DFT results

Q: What does HSE give for interstitial C in alpha-quartz SiO2 (P3221) (charge -1, spin 1/2, about C1 symmetry, nucleus: O with 2 Si at 1.61 to 1.63 Å, 2.87 Å from the atom with the most spin, the higher in isotropic coupling's size of 2 such)?
A: The atomic p spin population ρp (PAW sphere) is 0.013 electrons.

Q: What does r²SCAN with semicore states give for an O atom (bonded to 2 In, 1 Ga and 1 Zn at 1.85 to 2.46 Å) in InGaZnO₄ (amorphous, quench rate = 3 K/ps) (sample 8, generated by quenching, no defect introduced) (remark: such values missed their lab check; a learned potential made the glass)?
A: The nuclear quadrupole coupling constant C_Q of ¹⁷O is 4.48 MHz.

Q: What does dielectric-dependent range-separated hybrid r²SCAN give for Sb adatom on a freestanding GaS monolayer?
A: The thermodynamically stable charge state with the Fermi level at mid-gap is 0.00 e, the highest stable charge state is 1 e and the lowest stable charge state is -1 e.

Q: What does ωB97M-V/SMD//B3LYP-D4 give for the transition state in the aqueous cleavage of the Si-O bond of Si(SiH3)3-OH (a cluster model of silicon) by HF with H3O⁺ (3 further explicit waters, etchant at 1 mol/L, its parts already together, direct path with no adduct; at this point: Si-F forms, Si-O breaks and 3 H transfers)?
A: The Si-O WBO (bond to leaving group) is 0.53, the intrinsic atomic orbital (IAO) charge on the Si center is 0.41 e, the IAO-derived partial atomic charge on the O being displaced is -0.72 e and the Si-F WBO (bond being formed) is 0.12.

Q: What does optB88-vdW//rev-vdW-DF2 give for Mo(CH₂CHCH₂)(CO)₂* dissociation into Mo(CH₂CHCH₂)(CO)* and CO* on Mo(110) (remark: this method puts whole depositions too far uphill)?
A: The ΔE_rxn (species adsorbed separately) is 0.02 eV.

Task: estimate the HSE result for interstitial O in an amorphous SiO₂ stack with Mo(110) electrodes on both sides and 1.8 extra O per nm² (distance to the outermost electrode plane 1.4 Å, interface 2, sheet density 8.9×10¹³ cm⁻²) (remark: one site in one model; includes a wider rearrangement of the stack; only its sign was checked against measurements).
Answer: shift of the metal/oxide barrier for electrons (positive toward higher effective work function) 0.02 eV

Task: estimate the r²SCAN result for a Zn atom (bonded to 3 O; to 4 O without the defect; 2.75 Å from the defect) at an O vacancy (charge 0; the missing O was bonded to 2 Ga and 2 Zn; nearest metals Ga at 1.4 Å, Ga at 1.6 Å, Zn at 2.3 Å, Zn at 2.8 Å and Zn at 2.9 Å) in amorphous Ga-Zn oxide (Ga:Zn = 1:1) (remark: not checked against measurements; a learned potential made the glass; with the core hole its sign may differ).
Answer: Zn 1s XPS binding energy shift (initial-state approximation) referenced to the mean of all Zn sites in the defect-free film 0.72 eV and change in the atom's initial-state Zn 1s binding energy on introducing the defect 0.37 eV

Task: estimate the r²SCAN-D4//PBE0-D3(BJ) result for the gas-phase reaction Si(OMe)4 + NH3 → Si(NH2)(OMe)3 + MeOH (remark: not checked against measurements; the barrier from the reactants' complex may be much higher).
Answer: one-step activation enthalpy at 298 K relative to the separated reactants 105.5 kJ/mol

Q: What does a collision-limit estimate on PBE0-D3(BJ) give for the gas-phase reaction NiCl2(OH2) → NiCl2 + H2O (remark: not checked against measurements)?
A: The log10 k∞ (s⁻¹), upper bound, 200 °C is 7.6, the log10 k∞ (s⁻¹), upper bound, 300 °C is 9.0 and the log10 k∞ (s⁻¹), upper bound, 400 °C is 10.0.

Q: What does r²SCAN give for a Ga atom (bonded to 4 O; 2.72 Å from the defect) at an O vacancy holding one H (charge +1; as H on metal; the missing O was bonded to 2 Ga and 1 Zn; nearest metals Ga at 1.8 Å, Zn at 1.9 Å, Ga at 2.6 Å, Ga at 2.7 Å and Ga at 3.7 Å) in amorphous In-Ga-Zn oxide (In:Ga:Zn = 2:1:1) (remark: not checked against measurements; a learned potential made the glass; without the cell's charged background, about 0.2 eV higher per unit of positive charge; with the core hole its sign may differ)?
A: The Ga 1s XPS binding energy shift (initial-state approximation) referenced to the mean of all Ga sites in the defect-free film is 0.06 eV and the change in the atom's initial-state Ga 1s binding energy on introducing the defect is 0.04 eV.

Q: What does PBEsol + Landauer transport give for the bcc Mo(110) / Si-terminated fluorite CoSi2(111) junction (bottom-to-top order, 15:8 surface-cell match, maximum strain 2.4%, 5° twist between close-packed rows of successive crystals) (remark: the same calculation in r2SCAN missed its lab check on sharp joins of pure metals; an idealized interface; a layer is distorted or partly rebuilt)?
A: The areal resistance is 1.74 fΩ m², the electron reflection coefficient R (mean), bottom Mo side incidence is 70.7 %, the mean electron reflection probability for incidence from the upper CoSi₂ is 55.7 % and the specific Landauer conductance (per unit area) is 0.3632 ×10¹⁵ S/m².

Task: estimate the r²SCAN+rVV10 result for Hf₀.₅Zr₀.₅O₂:Al,Sc (P21/c monoclinic), Al on 6.25% and Sc on 6.25% of cation sites, compensating vacancies on 3.12% of O sites (zero pressure, one Hf₁₄Zr₁₄Al₂Sc₂O₆₂ SQS).
Answer: Al effective coordination number 5.1, d_mean(Al), bond length 1.915 Å, Hf effective coordination number 6.5, d_mean(Hf), bond length 2.116 Å, Zr effective coordination number 6.6 and d_mean(Zr), bond length 2.133 Å

Task: estimate the r²SCAN+rVV10 result for wurtzite Al0.83Sc0.17N with O on 12.5% of the anion sites and compensating vacancies on 4.17% of the cation sites (stress-free, one quasi-random Al38Sc8N42O6 cell, single domain) (remark: not checked against measurements).
Answer: elastic constant C11 320 GPa, elastic constant C12 135 GPa, elastic constant C13 122 GPa, elastic constant C33 250 GPa and elastic constant C44 102 GPa

Task: estimate the r²SCAN+rVV10 result for antipolar orthorhombic (Pbca) ZrO2 with Sr on 9.38% of the cation sites and compensating vacancies on 4.69% of the O sites (stress-free, one quasi-random Zr29Sr3O61 cell).
Answer: Sr effective coordination number 6.6, d_mean(Sr), bond length 2.475 Å, Zr effective coordination number 6.4, d_mean(Zr), bond length 2.135 Å, O effective coordination number 3.2 and d_mean(O), bond length 2.140 Å

Task: estimate the ωB97X-D3(BJ) result for gaseous W(CO)4(SMe2)⁻ (doublet, anion of: tetracarbonyl(dimethyl sulfide)tungsten).
Answer: Hirshfeld charge of the tungsten atom -0.08 e, minimum Hirshfeld charge on a single CO ligand -0.30 e, max. signed Hirshfeld charge on one CO ligand -0.23 e, Hirshfeld charge on the dimethyl sulfide ligand 0.14 e, Hirshfeld spin on W 0.38 and min. Hirshfeld spin on one CO ligand -0.06

Task: estimate the LC-ωPBE-D3(BJ)/SMD//B3LYP-D4 with no outer waters result for the aqueous conversion of [Cd(NH2OH)2(H2O)5]²⁺ (distorted pentagonal bipyramidal, singlet, ligand bound by 1 O on N and 1 amine N, protonated at O on N and amine N) to [Cd(NH2OH)2(H2O)4]²⁺ (octahedral, singlet, ligand bound by 2 amine N, protonated at O on N ×2) (balanced by liquid water; ligand, in any protonation state: hydroxylamine) (remark: not checked against measurements).
Answer: standard free energy change ΔG° at 25 °C -10.0 kJ/mol

Q: What does r²SCAN+rVV10 give for the reaction Mo(NtBu)2(NMe2)2 → Mo(NtBu)2(NMe2)* + NMe2* (Mo(NtBu)2(NMe2)2 = bis(tert-butylimido)bis(dimethylamido)molybdenum) on bare platinum(111) (surface cell area 1.07 nm²) (remark: this method missed its lab check on barriers; its electronic state is in doubt; the saddle may be that of another motion)?
A: The activation energy Ea referenced to the adsorbed state is 0.40 eV and the TS energy relative to separated reactants is -3.45 eV.

Q: What does r²SCAN on HSE06 geometries give for a substitutional arsenic impurity at the oxygen site in O1 Zn1 (charge +1, spin 1, about C1 symmetry, nucleus: O with 4 Zn at 1.92 to 1.99 Å, 3.31 Å from the atom with the most spin) (remark: in a test radical the isotropic part was over 25% off the all-electron value)?
A: The a_iso(¹⁷O) is -8.59 MHz and the ¹⁷O axial hyperfine parameter b with A∥ = a + 2b is -4.51 MHz.

Q: What does HSE give for an arsenic interstitial defect in B-Nb₂O₅ (remark: a lower state may be missing; this method missed its lab check)?
A: The maximum stable charge state is 5 e and the minimum stable charge state is -1 e.

Q: What does LDA give for sphalerite-structure Al₀.₇₅Sc₀.₂₅N:Ga (16.7 at.% of cations) (zero pressure, one Al₂₈Sc₁₂Ga₈N₄₈ SQS)?
A: The lattice parameter a is 4.476 Å.

Task: estimate the PW6B95-D3(BJ)//ωB97X-D3(BJ) result for the gas-phase oxidative addition MoCp2 + SiH4 → MoH(SiH3)Cp2 (remark: the same calculation in ωB97M-V missed its lab check on activation energies; part of the path wasn't followed, so the barrier may be higher).
Answer: transition-state enthalpy at 298 K (relative to the separated reactants, triplet path) 31.4 kJ/mol

Q: What does transition-state theory on r²SCAN+rVV10 give for the reaction GeH3* → GeH2* + H* (decomposition of an adsorbed fragment; the group's H moves to a surface Si atom that is three or more bonds from its site, and its Ge atom bonds to a surface Si atom that is two bonds from its site) at the two atoms of one dimer (Ge-GeH3 and Ge-H) on clean Si(001)-(2×1) apart from the reaction site (2.36 nm² supercell) (remark: this method missed its lab check on barriers; a bare dimer is flat rather than buckled in some state; a lower path may exist; a spin crossing wasn't calculated; a structure isn't fully relaxed)?
A: The log10 k (k in s⁻¹) at 400 °C is 9.0, the log10 k (k in s⁻¹) at 600 °C is 9.8, the log10 k (k in s⁻¹) at 800 °C is 10.4 and the log10 k (k in s⁻¹) at 1000 °C is 10.8.

Task: estimate the HSE06 (relaxed in HSE06) result for O_i defect in amorphous In-Ga oxide, cation ratio In:Ga = 1:2 (site forming a peroxide in charge state 0, one O bonded to Ga (1.95 Å) and In (2.36 Å), the other to Ga (1.91 Å) and In (2.17 Å), Fermi level at the CBM, relative to ½O₂) (remark: a learned potential made the glass; not checked against measurements, and a related check on crystals missed; one site in one model).
Answer: energy required to form the defect in charge state 0 1.32 eV

Q: What does HSE06 on r²SCAN geometries give for an H atom (of a hydroxyl; nearest O at 0.980 and 1.90 Å; its O has In at 2.23 Å (which has 5 O), In at 2.27 Å (6 O), In at 2.43 Å (6 O)) at an O vacancy holding two H (charge +2; as one H on metal and a hydroxyl; the missing O was bonded to 2 In and 1 Ga; nearest metals Ga at 1.9 Å, In at 2.3 Å, In at 2.3 Å, Ga at 3.6 Å and In at 3.7 Å) in amorphous ternary oxide containing indium and gallium in a mole ratio of 1 to 1 (remark: such values missed their lab check, which had only other elements; a learned potential made the glass)?
A: The ²H quadrupole coupling constant C_Q is 0.252 MHz and the quadrupolar asymmetry parameter ηQ is 0.06.